aqueous reaction H4F2O3Si3 (SMILES F[Si]1(F)O[SiH2]O[SiH2]O1) + H2O → SiF2(OH)(OSiH2OSiH2OH), purely implicit solvation in pure water, undissociated molecules at 1 M by ωB97M-V/SMD//B3LYP-D4 (remark: checked against only a few measurements) → ΔrG(25 °C) 3.9 kJ/mol, reaction energy (electronic, no ZPE or thermal corrections) -21.5 kJ/mol
transformation of HF plus Si(NH2)3(OSiH3) into SiF(NH2)3 plus SiH3(OH) under aqueous conditions, purely implicit solvation in pure water, undissociated molecules at 1 M by PBE0-D3(BJ)/SMD//B3LYP-D4 (remark: checked against only a few measurements; the continuum hydrates HF too weakly) → ΔrG(25 °C) -36.9 kJ/mol
reaction HF + Sn(OH)3(OSnF(OH)2) → SnF2(OH)2 + Sn(OH)4 in aqueous solution, purely implicit solvation in pure water, undissociated molecules at 1 M by ωB97M-V/SMD//B3LYP-D4 (remark: checked against only a few measurements; the continuum hydrates HF too weakly) → ΔrG(25 °C) -26.4 kJ/mol, reaction energy (electronic, no ZPE or thermal corrections) -8.4 kJ/mol
reaction CH3COOH + Si(OH)3(OSi(OH)3) → Si(OH)3(OC(O)(CH3)) + Si(OH)4 in aqueous solution, purely implicit solvation in pure water, undissociated molecules at 1 M by DLPNO-CCSD(T)/CBS//B3LYP-D4 plus ωB97M-V/SMD solvation (remark: checked against only a few measurements) → ΔrG(25 °C) 24.3 kJ/mol
transformation of H2O2 plus GeH2(OH)(SiH3) into H2O plus GeH2(OOH)(SiH3) under aqueous conditions, purely implicit solvation in pure water, undissociated molecules at 1 M by r2SCAN-D4/SMD//B3LYP-D4 (remark: checked against only a few measurements) → ΔrG(25 °C) 3.2 kJ/mol
the aqueous reaction HF + Ga(OH)2(PH2)(H2O) → PH3 + GaF(OH)2(H2O), undissociated molecules at 1 mol/L in pure water, no explicit solvent by PBE0-D3(BJ)/SMD//B3LYP-D4 (remark: checked against only a few measurements; the continuum hydrates HF too weakly) → ΔrG(25 °C) -49.2 kJ/mol
the aqueous reaction HCl + Hf(OH)3(OHf(OH)3) → HfCl(OH)3 + Hf(OH)4, undissociated molecules at 1 mol/L in pure water, no explicit solvent by r2SCAN-D4/SMD//B3LYP-D4 (remark: checked against only a few measurements) → ΔrG(25 °C) -37.0 kJ/mol
the aqueous reaction H2O + GeH(GeH3)2(SiH3) → GeH4 + GeH(OH)(GeH3)(SiH3), undissociated molecules at 1 mol/L in pure water, no explicit solvent by DLPNO-CCSD(T)/CBS//B3LYP-D4 plus ωB97M-V/SMD solvation (remark: checked against only a few measurements) → ΔrG(25 °C) 25.6 kJ/mol
transformation of HOCl plus Si(OH)3(SiH3) into HCl plus Si(OH)3(OSiH3) under aqueous conditions, purely implicit solvation in pure water, undissociated molecules at 1 M by ωB97M-V/SMD//B3LYP-D4 (remark: checked against only a few measurements) → ΔrG(25 °C) -462.1 kJ/mol, reaction energy (electronic, no ZPE or thermal corrections) -468.1 kJ/mol
aqueous reaction H7FO12Si8 (SMILES F[Si]12O[SiH]3O[SiH]4O[SiH]5O[SiH](O3)O[SiH](O[SiH](O5)O[SiH](O4)O1)O2) + H2O → H9FO13Si8 (SMILES O[SiH]1O[SiH]2O[SiH]3O[SiH](O1)O[SiH]1O[SiH](O3)O[SiH](O2)O[Si](O)(F)O1), purely implicit solvation in pure water, undissociated molecules at 1 M by ωB97M-V/SMD//B3LYP-D4 (remark: checked against only a few measurements) → ΔrG(25 °C) 19.6 kJ/mol, reaction energy (electronic, no ZPE or thermal corrections) -9.6 kJ/mol
the aqueous reaction H2O + Si(GeH3)(SiH3)2(SiH2OH) → SiH2(OH)2 + SiH(GeH3)(SiH3)2, undissociated molecules at 1 mol/L in pure water, no explicit solvent by ωB97M-V/C-PCM//B3LYP-D4 (remark: checked against only a few measurements) → ΔrG(25 °C) -108.3 kJ/mol
the aqueous reaction SiF3(Si(SiH3)3) + H2O → SiF3(OH) + SiH(SiH3)3, undissociated molecules at 1 mol/L in pure water, no explicit solvent by ωB97M-V/SMD//B3LYP-D4 (remark: checked against only a few measurements) → ΔrG(25 °C) -106.1 kJ/mol, reaction energy (electronic, no ZPE or thermal corrections) -83.7 kJ/mol
reaction NH3 + Mo(O)2(OH)(OMo(O)2(OH)) → Mo(O)2(OH)(NH2) + Mo(O)2(OH)2 in aqueous solution, purely implicit solvation in pure water, undissociated molecules at 1 M by DLPNO-CCSD(T)/CBS//B3LYP-D4 plus ωB97M-V/SMD solvation (remark: checked against only a few measurements) → ΔrG(25 °C) -4.5 kJ/mol
transformation of HF plus GeHF(SiH3)2 into GeHF2(SiH3) plus SiH4 under aqueous conditions, purely implicit solvation in pure water, undissociated molecules at 1 M by ωB97M-V/SMD//B3LYP-D4 (remark: checked against only a few measurements; the continuum hydrates HF too weakly) → ΔrG(25 °C) -58.6 kJ/mol, reaction energy (electronic, no ZPE or thermal corrections) -49.7 kJ/mol
the aqueous reaction CH3C(O)OOH + SiH(GeH3)2(SiH3) → CH3COOH + Si(OH)(GeH3)2(SiH3), undissociated molecules at 1 mol/L in pure water, no explicit solvent by PBE0-D3(BJ)/SMD//B3LYP-D4 (remark: checked against only a few measurements) → ΔrG(25 °C) -389.6 kJ/mol
transformation of HCl plus GeH2(SiH3)2 into GeH2Cl(SiH3) plus SiH4 under aqueous conditions, purely implicit solvation in pure water, undissociated molecules at 1 M by DLPNO-CCSD(T)/CBS//B3LYP-D4 plus ωB97M-V/SMD solvation (remark: checked against only a few measurements) → ΔrG(25 °C) -50.8 kJ/mol
aqueous reaction HCl + [Si(OH)3(OGa(OH)3)]⁻ → Si(OH)4 + [GaCl(OH)3]⁻, purely implicit solvation in pure water, undissociated molecules at 1 M by LC-ωPBE-D3(BJ)/SMD//B3LYP-D4 (remark: checked against only a few measurements) → ΔrG(25 °C) -56.7 kJ/mol
reaction HCl + Y(OH)2(OHf(OH)3)(H2O) → HfCl(OH)3 + Y(OH)3(H2O) in water, purely implicit solvation in pure water, undissociated molecules at 1 M by ωB97M-V/C-PCM//B3LYP-D4 (remark: checked against only a few measurements) → ΔrG(25 °C) -24.8 kJ/mol
aqueous reaction C2H10O3Si3 (SMILES C[Si]1(C)O[SiH2]O[SiH2]O1) + H2O → Si(OH)(CH3)2(OSiH2OSiH2OH), purely implicit solvation in pure water, undissociated molecules at 1 M by ωB97M-V/C-PCM//B3LYP-D4 (remark: checked against only a few measurements) → ΔrG(25 °C) 11.7 kJ/mol
transformation of H2O2 plus GeH(GeH3)3 into H2O plus GeH(GeH3)2(OGeH3) under aqueous conditions, purely implicit solvation in pure water, undissociated molecules at 1 M by ωB97M-V/SMD//B3LYP-D4 (remark: checked against only a few measurements) → ΔrG(25 °C) -335.4 kJ/mol, reaction energy (electronic, no ZPE or thermal corrections) -348.7 kJ/mol
aqueous reaction Si(NH2)3(N(CH3)(SiH3)) + H3PO4 → SiH3(NHCH3) + Si(NH2)3(OP(O)(OH)2), purely implicit solvation in pure water, undissociated molecules at 1 M by ωB97M-V/C-PCM//B3LYP-D4 (remark: checked against only a few measurements) → ΔrG(25 °C) -71.9 kJ/mol
aqueous reaction CH3C(O)OOH + H16Si10 (SMILES [SiH2]1[SiH]2[SiH2][SiH]3[SiH2][SiH]1[SiH2][SiH]([SiH2]2)[SiH2]3) → CH3COOH + H16OSi10 (SMILES O1[SiH2][SiH]2[SiH2][SiH]3[SiH2][SiH]1[SiH2][SiH]([SiH2]2)[SiH2]3), purely implicit solvation in pure water, undissociated molecules at 1 M by ωB97M-V/C-PCM//B3LYP-D4 (remark: checked against only a few measurements) → ΔrG(25 °C) -466.9 kJ/mol
reaction H2O2 + Al(OH)2(OAl(OH)2(H2O))(H2O) → Al(OH)2(OOH)(H2O) + Al(OH)3(H2O) in water, purely implicit solvation in pure water, undissociated molecules at 1 M by PBE0-D3(BJ)/SMD//B3LYP-D4 (remark: checked against only a few measurements) → ΔrG(25 °C) 59.3 kJ/mol
transformation of H2O2 plus Ga(OH)2(AsH2)(H2O) into H2O plus Ga(OH)2(OAsH2)(H2O) under aqueous conditions, purely implicit solvation in pure water, undissociated molecules at 1 M by ωB97M-V/SMD//B3LYP-D4 (remark: checked against only a few measurements) → ΔrG(25 °C) -310.3 kJ/mol, reaction energy (electronic, no ZPE or thermal corrections) -324.6 kJ/mol